Simulation summary

the gas-phase reaction BMe2(StBu) → BMe2 + StBu was studied in PBE0-D3(BJ) (remark: not checked against measurements), where its bond dissociation enthalpy at 298 K equals 429.2 kJ mol⁻¹ and its reaction entropy at 298 K and 1 bar equals 188 J/(mol K).
Within r²SCAN+rVV10, polar orthorhombic HfO<sub>2</sub> with Ce substituting for 6.25% of the cations (lattice-matched to the polar phase's (001) plane under -3% biaxial strain, own minimum-energy orientation, cation disorder from a single Hf<sub>30</sub>Ce<sub>2</sub>O<sub>64</sub> SQS) is found to have an average AIM (Bader) charge of Ce of 2.41 e, an average AIM (Bader) charge of Hf of 2.73 e and an average AIM (Bader) charge of O of -1.35 e.
Interstitial F in rhombohedral BaTiO3 in R3m was studied in DFT (r2SCAN) (remark: the guest may have taken a host atom's site), where its minimum F–Ti interatomic distance in charge state +2 equals 2.08 Å.
Within DFT-PBEsol, Gd-doped rutile TiO<sub>2</sub> with 1 Gd replacing Ti and 1 interstitial H per 8 formula units (stress-free P1 phase, most stable arrangement tested, ideal rutile frame with a ≤ b, single-domain state at fixed strain and 0 K) (remark: the same calculation in r2SCAN+rVV10 missed its lab check; the cell is polar, so this may be a frozen ferroelectric's response; undoped rutile TiO2 comes out much too soft) is found to have a minimum principal static relative permittivity of 26.1, an intermediate principal value of the static permittivity tensor of 66.8 and an ε<sub>static</sub> (largest eigenvalue) of 89.8.
gaseous RhOF (name: fluorooxorhodium) was studied in r²SCAN-D4//ωB97X-D3(BJ) (remark: the singlet is spin-contaminated, so the true gap is probably about twice this), where its ΔE<sub>elec</sub>(singlet − triplet) equals 0.00 eV.
An O atom (bonded to 3 Ga; 3.34 Å from the defect) at an O vacancy (charge 0; the missing O was bonded to 1 In, 2 Ga and 1 Zn; nearest metals Ga at 1.6 Å, In at 1.7 Å, Ga at 2.5 Å, Zn at 2.6 Å and In at 3.8 Å) in amorphous 1:2:1 indium-gallium-zinc oxide was studied in HSE06 on r²SCAN geometries (remark: such values missed their lab check; a learned potential made the glass), where its C_Q (e²qQ/h) of ¹⁷O equals 5.64 MHz.
Within r²SCAN+rVV10, Ga<sub>0.75</sub>Sc<sub>0.25</sub>N, layered hexagonal, buckling suppressed by constraint, Al dopant on 8.33% of cation sites (fully relaxed, single Ga<sub>32</sub>Sc<sub>12</sub>Al<sub>4</sub>N<sub>48</sub> SQS) is found to have an effective number of nearest neighbors of N of 4.1 and a mean bond distance of N to its bonded neighbours of 2.014 Å.
Within ωB97M-V//ωB97X-D3(BJ), H⁻ formation from gas-phase CH<sub>2</sub>F⁻ by neutral loss of CHF (remark: not checked against measurements) is found to have an E<sub>diss</sub> at 0 K of 3.44 eV.
Within detailed balance with unit sticking on r²SCAN+rVV10//rev-vdW-DF2, SiF4 adsorbed on Ir(211) (remark: the same calculation in rev-vdW-DF2 missed its lab check on binding energies) is found to have a desorption rate constant at 200 °C, log10(k/s⁻¹) of 11.3, a desorption rate constant at 300 °C, log10(k/s⁻¹) of 11.8 and a desorption rate constant at 400 °C, log10(k/s⁻¹) of 12.1.
Within RPBE//r²SCAN+rVV10, the reaction Si3H8(g) → Si3H7* + H* (dissociative adsorption) at neighbouring atoms of two dimers in one row (bare Si and bare Si) on clean Si(001)-2×1 (2.36 nm² cell) (remark: not checked against measurements) is found to have a ΔE<sub>ads</sub> before reaction (negative if bound) of 0.18 eV and an energy change from the separated reactants to the product, at the best site located of -1.36 eV.
Within DFT (r2SCAN), Fe on C's site in C in Fd-3m (neutral) is found to have a Fe self-force constant (same in all directions) of 46.1 eV/Å².
Within DD-PBE0, interstitial O in non-crystalline In-Ga oxide of metal ratio In:Ga = 1:2 (site hosting a peroxo group at defect charge 0, one O having Ga neighbors at 1.97 and 1.99 Å, its partner Ga at 2.13 Å and In at 2.23 Å) (remark: a learned potential made the glass; not checked against measurements, and a related check on crystals missed; a single hole may be bound too weakly; one site in one model) is found to have a charge-state transition level (0/-) under the CBM of 0.89 eV, a charge-state transition level (-/2-) under the CBM of 1.96 eV, a charge-state transition level (0/-) referenced to the VBM of 3.10 eV and a charge-state transition level (-/2-) referenced to the VBM of 2.03 eV.